crystal	space group	system	functional	remark	result
IrCl(CO)<sub>3</sub> + H<sub>2</sub> → IrH<sub>2</sub>Cl(CO)<sub>3</sub> (gas phase, oxidative addition)	-	-	ωB97M-V//ωB97X-D3(BJ)	this method missed its lab check on transition metals' reaction enthalpies	heat of reaction ΔH at 298 K -36.9 kJ/mol; reaction free energy ΔG at 100 °C and 1 bar 6.9 kJ/mol; reaction free energy ΔG at 200 °C and 1 bar 19.2 kJ/mol; reaction free energy ΔG at 300 °C and 1 bar 31.7 kJ/mol; reaction free energy ΔG at 400 °C and 1 bar 44.2 kJ/mol
0.25 ML O(fcc)/Ir(111)-(2×2)	-	C atom (in C4H10AlO; bonded to H, O and 2 C) of reacted AlMe2(OiPr) (split into C4H10AlO (on Ir and O) and CH3 (on O)), surface concentration Γ = 0.98 nm⁻²	RPBE ΔSCF on r2SCAN+rVV10 geometries	not checked against measurements; other products may be lower	core-level C 1s binding-energy shift (relative to C bonded to H, O and 2 C in gaseous AlMe2(OiPr), after adding the adsorbate-free surface's work function) -0.39 eV
amorphous mixed oxide of indium, gallium and zinc in the atomic proportions 5:1:3	-	O atom (bonded to 2 In and 2 Zn; 2.59 Å from the defect) at interstitial H (charge -1; as H on metal; nearest metals In at 1.8 Å, In at 2.1 Å, Zn at 2.3 Å, In at 3.2 Å and In at 3.3 Å)	DFT-r2SCAN	not checked against measurements; a learned potential made the glass; usually not the lowest form at this charge; includes a lasting rearrangement of the glass; without the cell's charged background, about 0.2 eV higher per unit of positive charge; with the core hole its sign may differ	initial-state O 1s core-level shift (CLS) from the mean O binding energy in the defect-free film -0.48 eV; initial-state O 1s core-level binding energy shift relative to the same atom in the defect-free structure -0.25 eV
surface reaction OCCHCO_ads → CHCO_ads + CO_ads over Ru(10-11)	-	-	harmonic transition-state theory on rev-vdW-DF2	this method missed its lab check on barriers	log10 of the forward rate constant in s⁻¹ at 200 °C 4.2; log10 of the forward rate constant in s⁻¹ at 300 °C 6.0; log10 of the forward rate constant in s⁻¹ at 400 °C 7.2; lg(k<sub>rev</sub>/s⁻¹) at 300 °C, site-normalised, unit coverages 0.8
amorphous InGaZnO4 of low density (4.75 g/cm³)	-	O atom (bonded to 1 In and 2 Ga; 3.32 Å from the defect) at an O vacancy (charge +2; the missing O was bonded to 3 In and 1 Ga; nearest metals In at 2.4 Å, In at 2.6 Å, Ga at 2.7 Å, In at 3.0 Å and Zn at 3.6 Å)	LAK on r2SCAN geometries	such values missed their lab check; a learned potential made the glass; the structure isn't a minimum in HSE06; includes a lasting rearrangement of the glass	¹⁷O quadrupole coupling constant (C_Q) 3.40 MHz
single gas-phase pair of neutral Be and Ru atoms	-	best candidate found for the electronic ground state	scalar-relativistic r2SCAN	-	E<sub>HOMO</sub> at R = 0.9 Å -3.93 eV; E<sub>HOMO</sub> at R = 1 Å -3.73 eV; E<sub>HOMO</sub> at R = 1.1 Å -4.74 eV; E<sub>HOMO</sub> at R = 1.2 Å -4.98 eV; E<sub>HOMO</sub> at R = 1.3 Å -5.18 eV; E<sub>HOMO</sub> at R = 1.4 Å -5.17 eV
methylated amorphous SiO2 (a model of SiOCH), with 2.8 Si-CH3 and 1.4 OH per nm²	-	reaction O-H* + Ru(chd)(CO)3 → O-Ru(CO)3(chd·H)* (Ru(chd)(CO)3 = tricarbonyl(1,3-cyclohexadiene)ruthenium) at a full inhibitor layer of butylphosphonic acid (bound by BuPO3H2 + OH* → PC4H10O3* + H2O; 0.7 per nm²), 1.45 nm² cell, gas at 10 Pa	transition-state theory on optB88-vdW//r2SCAN+rVV10	not checked against measurements; a higher saddle may lie on the way; an unconfirmed saddle; one patch of a glass that a learned potential made; the slab may have a lower form; with estimated vibrations	log10 k<sub>fwd</sub> (k<sub>fwd</sub> in s⁻¹, adsorbed reactant) at 250 °C -18.3
surface reaction IrF<sub>6</sub>_ads → IrF<sub>5</sub>_ads + F_ads on IrAl(110), Al/Ir termination	-	-	optB88-vdW//rev-vdW-DF2	this method puts whole depositions too far uphill; the surface itself rearranges	energy of reaction with all species adsorbed separately -2.06 eV
bare Mo(110)	-	reaction MoCl5 → MoCl4* + Cl* at a full inhibitor layer of aniline (bound by aniline → C6H6N* + ½ H2; 2.6 per nm²), 1.54 nm² cell	optB88-vdW//r2SCAN+rVV10	not checked against measurements; from a constrained structure, not a true saddle; the inhibitors move aside, over an unknown barrier; the top may be a constrained point on the way into the layer	energy of the transition state with respect to the separated reactants -0.13 eV
gas-phase dissociative electron attachment e⁻ + Mo(NtBu)H2 → Mo(NtBu)H + H⁻	-	-	CCSD(T)//ωB97X-D3(BJ)	not checked against measurements; some of this molecule's thresholds have a large triples correction	thermochemical threshold at 0 K 2.09 eV
Al(C<sub>2</sub>H<sub>5</sub>)Cl(ads) → AlCl(ads) + C<sub>2</sub>H<sub>5</sub>(ads) on mixed-terminated (Al/Ni) NiAl(110)	-	-	rev-vdW-DF2	this method puts whole depositions too far uphill	energy of reaction with all species adsorbed separately 0.60 eV
gaseous GeMeCl2⁺	-	singlet, cation of: dichloro(methyl)germanium	ωB97X-D3(BJ)	-	distance between Ge and C 1.905 Å; Ge–Cl interatomic distance (central atom to ligand) 2.051 Å; narrowest C–Ge–Cl angle 122 deg; largest C–Ge–Cl bond angle 123 deg; Cl–Ge–Cl interatomic angle 114 deg
MeCpH adsorbed on Sc/Si-terminated ScSi(010) (axes c < a < b)	-	MeCpH: 1-methylcyclopentadiene	rev-vdW-DF2	-	d(C_ads–Sc_surf), shortest 2.40 Å; longest C–C bond in the adsorbed species 1.53 Å
amorphous Si<sub>3</sub>N<sub>4</sub> surface with 4.3 NH<sub>2</sub> nm⁻² and 4.3 NH nm⁻²	-	reaction N-H* + MoO2Cl2 → N-MoO2Cl* + HCl at a full inhibitor layer of pivalic acid (bound by tBuCOOH + NH2* → C5H9O2* + NH3; 3.4 per nm²), less one molecule per cell,, 1.16 nm² supercell, gas pressure 10 Pa	transition-state theory on r2SCAN+rVV10	not checked against measurements; its edge-sharing tetrahedra may be unusually reactive; one patch of a glass that a learned potential made; the slab has a lower form; with estimated vibrations	log10(r<sub>net</sub> / s⁻¹) per site at 250 °C, competing reactions neglected -5.2; log10(r<sub>net</sub> / s⁻¹) per site at 400 °C, competing reactions neglected -4.5; log10(r<sub>net</sub> / s⁻¹) per site at 550 °C, competing reactions neglected -4.0
molybdenite (MoS<sub>2</sub>)	#194	calcium incorporated on the molybdenum sublattice	DFT-HSE06	the carriers may be the host's own	(−/2−) level relative to the valence band maximum 0.79 eV; (−/2−) level's depth below the conduction band minimum 0.66 eV
free-standing (011) slab of polar orthorhombic (Pca21) Hf<sub>0.5</sub>Zr<sub>0.5</sub>O<sub>2</sub> with 8 cation layers	-	polar axis c, Hf and Zr in alternate planes, at -3% biaxial strain, bare, faces named by its polarization as cut	r2SCAN+rVV10	not checked against measurements; the film left that phase as it relaxed, and what it became depends on the search	half the slab's total excess 2D stress along the 5.09 Å lattice vector (tensile positive) -3.01 N/m; excess stress per surface transverse to the 5.09 Å cell edge (positive values tensile) 11.43 N/m; magnitude of the excess shear stress per face along the 5.09 Å cell edge 0.28 N/m
gaseous Cu(thd)	-	name: (2,2,6,6-tetramethyl-3,5-heptanedionato)copper	ωB97M-V//ωB97X-D3(BJ)	not checked against measurements; the double hybrid and the other functionals disagree	vertical ionization energy 7.89 eV; adiabatic IE 7.52 eV
Ni	Fm-3m	C migration by the interstitial mechanism, ferromagnetic	r2SCAN + harmonic transition-state theory on rescaled RPBE geometries and vibrations	the same calculation in RPBE missed its lab check on diffusivities; this functional tends to overestimate metals' moments	log10 diffusivity (m²/s, T = 100 °C) -28.7; log10 diffusivity (m²/s, T = 400 °C) -18.4; log10 diffusivity (m²/s, T = 800 °C) -13.6; Arrhenius activation energy E<sub>a</sub> of diffusion at 400 °C 1.73 eV; base-10 logarithm of the Arrhenius prefactor for diffusion in m²/s at 400 °C -5.4
gaseous LaCp3(SMe2)	-	-	PBE0-D3(BJ)	-	shortest La-C bond in the coordination sphere of the central atom 2.811 Å; maximum La-C distance between the central atom and its ligands 2.856 Å; central-atom-to-ligand La-S distance 3.067 Å; IAO charge on the central La 1.01 e; atoms-in-molecules (AIM) charge of the central La atom 1.86 e
reaction TaF<sub>4</sub>(NCO)(g) + e⁻ → TaF<sub>4</sub>(g) + NCO⁻(g)	-	-	ωB97M-V//ωB97X-D3(BJ)	not checked against measurements	thermochemical threshold at 0 K 1.07 eV
hydroxylated α-Al<sub>2</sub>O<sub>3</sub>(0001) (15.3 bridging OH/nm²)	-	ordered monolayer of the silanetriol C12H28O3Si (O-H* + R-Si(OH)3 → O-Si(OH)2R* + H2O, R = dodecyl)	rev-vdW-DF2	not checked against measurements; the silanes aren't cross-linked; a small difference, which magnifies errors	ΔE per added molecule (3.41 → 5.11 molecules/nm², ΔE < 0 favorable) 0.0 eV
monoclinic ZrO2	P21/c	Cr on Zr's site, net spin 0 μB at charge +2 and 1 μB at charge +1	DFT-HSE06	the same atoms are lower as another defect; the spin is unsure; a lower electronic state was found; the host also self-traps holes; such energies were too low in their lab check	vertical excitation energy from the VBM to the defect level, initial charge state +2 1.72 eV
H-terminated Si(110) with one H per top-layer Si atom	-	etch step (*Si)SiF3 + F(g) → *Si• + SiF4(g) (F• breaking the last Si-Si back bond; once the site has reacted with 2 HF), 1.25 nm² slab cell	rev-vdW-DF2//r2SCAN+rVV10	r2SCAN+rVV10 missed its lab check on barriers; no saddle was found; semilocal DFT tends to lower or remove radicals' barriers	max_(i<j) (E<sub>j</sub> − E<sub>i</sub>) along the reaction path, including desorption 0.20 eV
single Ag atom on free-standing monolayer 1H-MoS<sub>2</sub> with one S of the top layer substituted by O	-	-	HSE06+rVV10 on r2SCAN+rVV10 geometries	the same calculation in r2SCAN+rVV10 missed its lab check	E<sub>sheet</sub> + E<sub>free</sub> atom − E<sub>sheet</sub>+atom at the most stable site 0.76 eV; energy at the penetration transition state, referenced to the free atom 5.02 eV; relative energy of the deepest site (zero: adatom on pristine sheet) -0.04 eV; transition-state energy for passing through the sheet, relative to an adatom on the pristine sheet 5.74 eV
Ta(HF)NF<sub>3</sub>* dissociation into TaNF<sub>3</sub>* + HF* on the nitrogen-terminated (10-11) surface of ε-TaN	-	-	r2SCAN+rVV10//rev-vdW-DF2	the same calculation in rev-vdW-DF2 missed its lab check; freeing the products takes more than this barrier; only an estimate, as no saddle converged; a reactant or product has no intact minimum; further bonds break past the saddle	E<sub>TS</sub> − E<sub>IS</sub>, with the adsorbed reactant as initial state 0.03 eV
C	Fd-3m	As on C's site next to interstitial C, charge 0, Cs symmetry, local vibrational mode: the 4th highest of 4 found about its light atoms	DFT-r2SCAN	the defect's name may not fit its relaxed structure; the defect has a further local mode, which wasn't calculated	change in harmonic wavenumber when the defect's carbon-12 atom is replaced by carbon-13 -14.1 cm⁻¹
Ag<sub>5</sub>Ba	#191	-	DFT-PBEsol	not checked against measurements	G/A (ballistic) across (0001) 0.660 ×10¹⁵ S/m²; G/A (ballistic) across (10-10) 0.407 ×10¹⁵ S/m²; G/A (ballistic) across (11-20) 0.422 ×10¹⁵ S/m²; G/A (ballistic) across (10-11) 0.596 ×10¹⁵ S/m²; orientation-averaged ballistic conductance per unit area 0.521 ×10¹⁵ S/m²
single gas-phase pair of neutral Mg and Co atoms	-	lowest electronic state found, unrestricted calculation	scalar-relativistic r2SCAN	-	excess of α over β electrons at an interatomic distance of 0.15 Å 1; excess of α over β electrons at an interatomic distance of 0.2 Å 1; excess of α over β electrons at an interatomic distance of 0.25 Å 1; excess of α over β electrons at an interatomic distance of 0.3 Å 1; excess of α over β electrons at an interatomic distance of 0.35 Å 1; excess of α over β electrons at an interatomic distance of 0.4 Å 1
aminated monoclinic HfO<sub>2</sub>(001) (3.8 bridging NH<sub>2</sub>/nm², 3.8 bridging OH/nm²) after adsorption of 5.7 HCl/nm²	-	removal of one surface atom as H2O(g), 1.05 nm² slab cell	r2SCAN+rVV10	not checked against measurements; a rebuilt layer, which a real surface needn't reach; an upper bound; the starting surface has a lower form	energy required for removal at the least strongly held site found, any ligands being taken from the surface 1.76 eV
clean tungsten (110) surface	-	reaction MoCl5 → MoCl5* (between the inhibitors) at a full inhibitor layer of 1-hexene (bound by BuCHCH2 → C6H11* + ½ H2; 3.4 per nm²), in-plane cell area 1.48 nm²	r2SCAN+rVV10	not checked against measurements; the inhibitors move aside, over an unknown barrier; the top may be a constrained point on the way into the layer	energy of the transition state with respect to the separated reactants -1.60 eV
AlN(10-10), with one NH2 on each top Al and one H on each top N	-	reaction N-H* + AlEt3 → N-AlEt2* + C2H6 (first ligand exchange), 0.93 nm² cell	r2SCAN+rVV10	-	ΔE<sub>ZPE</sub> of the intrinsic activation barrier (adsorbed state → TS) -0.06 eV; zero-point correction to E<sub>TS</sub>, with the separated reactants as the zero of energy -0.07 eV; ΔE<sub>ZPE</sub> of adsorption, prior to reaction 0.00 eV; difference in zero-point energy between the separated products and the separated reactants (products minus reactants) 0.06 eV
gas-phase reaction BiH2(iPr) → BiH + C3H8	-	-	ωB97M-V//PBE0-D3(BJ)	not checked against measurements; spin-orbit coupling is treated only roughly	heat of reaction at 298 K (ΔH, negative if exothermic) -26.9 kJ/mol; Δ<sub>r</sub>G (298 K, 1 bar) -65 kJ/mol; Δ<sub>r</sub>G (500 K, 1 bar) -91 kJ/mol; Δ<sub>r</sub>G (700 K, 1 bar) -116 kJ/mol